Computed values

With PBEsol, we obtain for YScTi₂O₇ (C2) a mean electronic dielectric constant ε_∞ of 4.462 and an isotropically averaged refractive index n(λ → ∞) of 2.112.

Calculations on HgB2SnO6 (R-3) with PBEsol yield a mean electronic dielectric constant ε_∞ of 4.137 and an isotropically averaged refractive index n(λ → ∞) of 2.034.

With PBEsol, we obtain for MgZn₃Ga₂P₂N₈ (P1) a mean electronic dielectric constant ε_∞ of 5.299 and an isotropically averaged refractive index n(λ → ∞) of 2.302.

Calculations on HfZrTiSiO₈ (I4̄) with PBEsol yield a mean electronic dielectric constant ε_∞ of 5.268, an isotropically averaged refractive index n(λ → ∞) of 2.295 and a refractive index difference n_e − n_o of -0.120.

Calculations on Cs₂OsO₂Cl₄ (I4/mmm) with SG4 yield a mean electronic dielectric constant ε_∞ of 2.683 and an isotropically averaged refractive index n(λ → ∞) of 1.638.

Calculations on SrPtTeO6 (P312) with LDA yield a mean electronic dielectric constant ε_∞ of 4.345, an isotropically averaged refractive index n(λ → ∞) of 2.084 and a refractive index difference n_e − n_o of -0.418.

With EV93, we obtain for AlSiTe (R3̄m) a mean electronic dielectric constant ε_∞ of 8.311 and an isotropically averaged refractive index n(λ → ∞) of 2.883.

With PBEsol, we obtain for cubic boron phosphide (remark: doubtful) a mean electronic dielectric constant ε_∞ of 9.336 and an isotropically averaged refractive index n(λ → ∞) of 3.055. In experiments on it, the electronic permittivity is 8.6 (zincblende) and the refractive index is 3.34 (at 458 nm, 298 K, Brewster angle).

Calculations on K₂RbAg₃O₆ (P2/m) with PBEsol (remark: doubtful) yield a mean electronic dielectric constant ε_∞ of 4.998 and an isotropically averaged refractive index n(λ → ∞) of 2.236.

Calculations on Ba₃SrNb₂O₉ (P3̄m1) with PBEsol yield a mean electronic dielectric constant ε_∞ of 4.579, an isotropically averaged refractive index n(λ → ∞) of 2.140 and a refractive index difference n_e − n_o of -0.109.

With PBEsol, we obtain for CaZnCdTeO₆ (R3) a mean electronic dielectric constant ε_∞ of 4.333 and an isotropically averaged refractive index n(λ → ∞) of 2.082.

Calculations on thorutite (thorium titanate) with PBEsol yield a mean electronic dielectric constant ε_∞ of 5.538 and an isotropically averaged refractive index n(λ → ∞) of 2.353.